Calculated properties

Co7W in No. 225
functional: r2SCAN
magnetisation μ0M: 1.16 T
spin polarization at EF: -61 %

Al4Mn13Sb2Si2O28 in No. 12
functional: r²SCAN+U
magnetisation μ0M: 0.10 T

Fe6V5Nb in No. 65
functional: r2SCAN
magnetisation μ0M: 0.39 T
spin polarization at EF: 38 %

ZnAg2Ba5 in No. 140
functional: r2SCAN
magnetisation μ0M: 0.006 T
spin polarization at EF: -31 %